Calculated properties

freestanding (010)-oriented Hf<sub>0.5</sub>Zr<sub>0.5</sub>O<sub>2</sub> thin film 6 cation layers thick, cut from the ferroelectric orthorhombic Pca2_1 phase, polar axis c, Hf and Zr in alternate planes, with 4 H2O taken up on each face per 27 Å² cell | HSE06 on r²SCAN+rVV10 geometries (remark: not checked against measurements) | energy relative to the bulk monoclinic (P21/c) phase and free H2O at 0 K -106.1 meV per cation | energy of the crystal that it was cut from relative to the bulk monoclinic (P21/c) phase 66.5 meV per cation